{"formula": "the asymmetric 22.6° grain boundary (13 -11 3)/(7 13 -9) (Σ13) in L12 Al3Sc", "xc": "PBEsol + Landauer transport", "remark": "the same calculation in r2SCAN missed its lab check on pure metals' clean boundaries; a form of nearly equal energy has another resistance", "resistance-area product [fΩ m²]": 1.50, "mean electron reflectivity seen from the (13 -11 3) grain [%]": 46.4, "mean electron reflectivity seen from the (7 13 -9) grain [%]": 45.1, "Landauer G/A [×10¹⁵ S/m²]": 0.3051}
{"formula": "Si(111) with an overlayer of SiO2", "case": "Si atom (bonded to 1 H at 1.48 Å, 2 O at 1.64 to 1.65 Å and 1 Si at 2.34 Å; 1.4 Å into the amorphous SiO2 from the interface) in a stack", "xc": "HSE06 ΔSCF", "remark": "atoms' shifts narrowly missed their lab check; one small model of the interface; the frozen core made Si's shifts 12% too large in test molecules; includes this model's interface dipole", "Si 2p core-level shift with respect to the mean binding energy in the silicon interior [eV]": 2.08}
{"formula": "amorphous TiO2 surface bearing 4.1 OH groups per nm²", "case": "reaction EtOH → OEt* + H* (by O-H scission; EtOH = ethanol), 1.46 nm² cell", "xc": "r²SCAN+rVV10", "remark": "not checked against measurements; one patch of a glass that a learned potential made", "reaction energy from the separated reactants to the adsorbed products [eV]": -0.66}
{"formula": "H-covered (0001) surface of AlN", "case": "reaction GaCl(g) → GaCl* (adsorption of a growth species), H on three top atoms in four, 1.00 nm² cell", "xc": "r²SCAN+rVV10", "remark": "not checked against measurements; includes a rearrangement of the surface; other bonds change too", "adsorption energy E(surface + adsorbate) − E(surface) − E(free adsorbate) [eV]": -2.62}
{"formula": "wurtzite GaN", "sg": "P63mc", "case": "N on Ga's site, in its lowest form at each charge", "xc": "DFT (r2SCAN)", "remark": "not checked against measurements", "Ω_rel at q = 0 [Å^3]": -5.4, "biaxial strain coefficient of the formation energy, (001) plane, tensile strain positive, charge state q = 0 [meV/%]": 313, "formation energy change per unit tensile strain under [100] uniaxial stress, defect charge 0 [meV/%]": 106}
{"formula": "thermal ALD of TiAl on Al-terminated γ-TiAl(110) from Ti(N(CH3)2)3Cp, then Al(CH3)3", "case": "doses: 10 Pa for 2 s then 100 Pa for 10 s, with 5 s purges", "xc": "a mean-field microkinetic model on RPBE//rev-vdW-DF2 (worse than guessing on published processes)", "remark": "this model missed its lab check; the model has no sink for the precursor's carbon, so any that stays limits growth; no growth of TiAl, with solid TiC favoured; that may be false, as this functional puts deposition too far uphill; not yet steady", "net growth per cycle (GPC) of Al at 200 °C [atoms/nm²]": 0.016, "net growth per cycle (GPC) of Ti at 200 °C [atoms/nm²]": 0.00}
{"formula": "3R-MoS2", "case": "point defect H_i", "xc": "r²SCAN+rVV10 with HSE06 band edges", "remark": "a lower state may be missing; a charge may not be stable; not checked against measurements", "transition level ε(+1/0) measured from the VBM [eV]": 0.95, "transition level ε(+1/0) measured down from the CBM [eV]": 0.48, "transition level ε(0/-1) measured from the VBM [eV]": 1.14, "transition level ε(0/-1) measured down from the CBM [eV]": 0.29}
{"formula": "orthorhombic HfO2", "sg": "Pca2_1", "case": "point defect Pd_Hf", "xc": "DFT (r2SCAN)", "remark": "the spin is unsure", "Pd site-projected magnetic moment inside the PAW augmentation sphere, defect charge +1 [μ_B]": 0.11, "Pd site-projected magnetic moment inside the PAW augmentation sphere, defect charge -1 [μ_B]": 0.62, "Pd site-projected magnetic moment inside the PAW augmentation sphere, defect charge -3 [μ_B]": 0.79}
{"formula": "rutile TiO2 with 1 Ca for Ti and 2 Ta for Ti in 16 formula units", "case": "lowest arrangement found, stress-free, space group P1", "xc": "HSE06 on r²SCAN+rVV10 geometries", "remark": "not checked against measurements; the rutile cell can't hold a distortion that may lower it", "calculated VBM–CBM gap [eV]": 3.40}
{"formula": "dissociation step *CNH → *NH + *C on the (111) facet of Mo", "xc": "rev-vdW-DF2", "C-N separation at the saddle point for the dissociating bond [Å]": 1.95, "magnitude of the TS imaginary frequency with the slab atoms held fixed [1/cm]": 414, "q_Bader(ads) at the TS [e]": -1.70, "ΔE_ZPE‡ for the forward reaction [eV]": -0.06}
{"formula": "cubic Ir", "sg": "Fm-3m", "case": "free-standing 0.63 nm diameter [110] nanowire, 6 atoms per repeat, 300 K, current along the wire", "xc": "PBEsol + non-self-consistent spin-orbit coupling on rescaled r²SCAN geometries", "remark": "not checked against measurements; the relaxation wasn't fully converged; functionals differ widely on its moments", "G_ball [G₀]": 6.76, "G_ballistic/A [×10¹⁵ S/m²]": 1.68, "per-area ballistic conductance ratio (G/A)/(G/A)_bulk": 0.865, "σ/σ_bulk (same constant τ)": 0.428}
{"formula": "elementary step *C6H6 → *cyclo[CCHCHCHCHCH] + *H on the Ru(10-11) facet", "xc": "harmonic transition-state theory on RPBE//rev-vdW-DF2", "200 °C forward rate constant, log10(k/s⁻¹)": 8.0, "300 °C forward rate constant, log10(k/s⁻¹)": 8.9, "400 °C forward rate constant, log10(k/s⁻¹)": 9.5, "log10 of the backward rate constant in site⁻¹ s⁻¹ at 300 °C and unit coverages": 7.6, "log10 of the reaction probability per incident gas molecule at 300 °C": -0.9}
{"formula": "fluorinated wurtzite ZnO(10-10), with 11.9 F per nm²", "case": "band of the antisymmetric Zn-F stretch of F bonded to two Zn (mixed with the antisymmetric Zn-O stretch of O bonded to four Zn; the lower in wavenumber of 2 such; 4 modes per cell), 1.3 nm² cell", "xc": "r²SCAN+rVV10", "remark": "not checked against measurements; less sure, as it couples to atoms that were held", "infrared intensity per cell for polarization perpendicular to the surface [km/mol]": 3.3}
{"formula": "short-circuited Pt(001)/PbTiO3(001)/Pt(001) capacitor with a tetragonal P4mm film", "case": "17 cation planes thick, ending in PbO, at -1% biaxial strain, fcc Pt strained to fit the film, abrupt single-domain model, planes counted from the interface that the polarization points away from", "xc": "r²SCAN+rVV10", "remark": "not checked against measurements", "average cation Bader charge in cation layer 1 [e]": 1.44, "average cation Bader charge in cation layer 2 [e]": 2.28, "average cation Bader charge in cation layer 3 [e]": 1.43, "average cation Bader charge in cation layer 4 [e]": 2.28, "average cation Bader charge in cation layer 5 [e]": 1.43, "average cation Bader charge in cation layer 6 [e]": 2.28}
{"formula": "substitutional F on the O site in amorphous In-Ga-O (In:Ga = 1:2)", "case": "at an O site originally bonded to Ga at 1.88 Å, Ga at 1.94 Å, Ga at 2.03 Å, Ga at 2.07 Å", "xc": "HSE06 (relaxed in HSE06)", "remark": "a learned potential made the glass; not checked against measurements; one site in one model", "reaction energy for filling the oxygen vacancy with ½F2 (charge state 0 → +1, Fermi level at the CBM, negative if favorable) [eV]": -3.94, "reaction energy for filling the oxygen vacancy with ½F2 (charge state +2 → +1, Fermi level at the CBM, negative if favorable) [eV]": -4.30}
{"formula": "aqueous [Hf(C4H3O6)(OH)2(H2O)]⁻", "case": "distorted octahedral, singlet, ligand bound by 1 alcohol O and 2 carboxyl O, protonated at alcohol O; ligand, in any protonation state: L-tartrate", "xc": "ωB97M-V/SMD//B3LYP-D4 with no outer waters", "orbital energy of the HOMO [eV]": -9.448, "lowest virtual orbital energy ε_L (possibly a diffuse state) [eV]": 0.733, "continuum solvation energy [kJ/mol]": -344.6, "μ (center-of-mass origin) [D]": 13.00}
{"formula": "dissociative electron ionisation of an isolated WF3Cl2 molecule giving neutral WF2Cl2, F⁺ and 2 outgoing electrons", "xc": "B2GP-PLYP-D3(BJ)//ωB97X-D3(BJ)", "remark": "not checked against measurements", "0 K thermochemical threshold energy [eV]": 22.21}
{"formula": "amorphous indium gallium zinc oxide with an atomic ratio of In:Ga:Zn = 1:1:4", "case": "Zn atom (bonded to 4 O at 1.95 to 2.07 Å), defect-free, quenched sample 4", "xc": "r²SCAN with semicore states", "remark": "such values missed their lab check; a learned potential made the glass; the sign means little, as η is near 1", "⁶⁷Zn quadrupolar coupling constant C_Q [MHz]": -16.7}
{"formula": "β-Si3N4", "case": "Va_N–Va_Si complex, charge +1, spin 1, on the N site with 3 Si at a mean 1.73 Å, about C1 symmetry, nucleus: Si with 4 N at 1.71 to 1.74 Å, 3.25 Å from the atom with the most spin, mean of 2 alike", "xc": "r²SCAN on HSE06 geometries", "atomic spin population (Voronoi partitioning) [electrons]": 0.001}
{"formula": "F transfer from adsorbed SiCl2F2 to the Si/Ti-terminated C54-TiSi2(131) surface (unit cell with a < b < c) to give SiCl2F* and F*", "xc": "harmonic transition-state theory on r²SCAN+rVV10//rev-vdW-DF2", "remark": "the same calculation in rev-vdW-DF2 missed its lab check on barriers; DFT didn't follow the whole path", "200 °C forward rate constant, log10(k/s⁻¹)": 9.3, "300 °C forward rate constant, log10(k/s⁻¹)": 9.8, "400 °C forward rate constant, log10(k/s⁻¹)": 10.2, "log10 of the backward rate constant in site⁻¹ s⁻¹ at 300 °C and unit coverages": -6.1, "log10 of the reaction probability per incident gas molecule at 300 °C": -0.4}
{"formula": "wurtzite-type AlN with magnesium substituted on 8.33% and hafnium on 8.33% of the cation sites", "case": "(0001) film at -2% biaxial strain, one quasi-random Al40Mg4Hf4N48 cell", "xc": "r²SCAN+rVV10", "remark": "this method missed its lab check", "ε_∞ perpendicular to c": 4.46, "extraordinary component of the high-frequency dielectric tensor, E ∥ c": 4.74}
{"formula": "zinc-blende BN", "case": "point defect Y_B, neutral, 1e20 defects/cm³", "xc": "HSE06 (partly with r²SCAN force constants) + T-matrix and Boltzmann transport", "remark": "the same calculation in r2SCAN missed its lab check; from a small supercell, whose images affect the defect strongly", "avg. phonon-defect scattering rate (ΔM only, f = 3 THz) [ns⁻¹]": 1.1, "avg. phonon-defect scattering rate (ΔM only, f = 4 THz) [ns⁻¹]": 4.8, "avg. phonon-defect scattering rate (ΔM only, f = 6 THz) [ns⁻¹]": 83, "avg. phonon-defect scattering rate (ΔM only, f = 8 THz) [ns⁻¹]": 630, "avg. phonon-defect scattering rate (ΔM only, f = 12 THz) [ns⁻¹]": 88, "avg. phonon-defect scattering rate (ΔM only, f = 16 THz) [ns⁻¹]": 62}
{"formula": "orthorhombic Si2N2O", "sg": "Cmc2_1", "case": "point defect C_N, charge 0, spin 1/2, about C1 symmetry, nucleus: O with 2 Si at 1.62 to 1.63 Å, 2.82 Å from the atom with the most spin", "xc": "r²SCAN on HSE06 geometries", "remark": "in a test radical the isotropic part was over 25% off the all-electron value", "¹⁷O Fermi contact term [MHz]": -6.58, "¹⁷O dipolar hyperfine coupling T (A∥ = a_iso + 2T) [MHz]": -3.83}
{"formula": "Hacac/Rh(111) adsorption system", "case": "Hacac: acetylacetone (enol)", "xc": "optB88-vdW//rev-vdW-DF2", "remark": "the same calculation in rev-vdW-DF2 missed its lab check on binding energies", "ΔG of adsorption at 200 °C and a pressure of 10 Pa, harmonic adsorbate model [eV]": -0.07, "ΔG of adsorption at 300 °C and a pressure of 10 Pa, harmonic adsorbate model [eV]": 0.25, "ΔG of adsorption at 400 °C and a pressure of 10 Pa, harmonic adsorbate model [eV]": 0.55}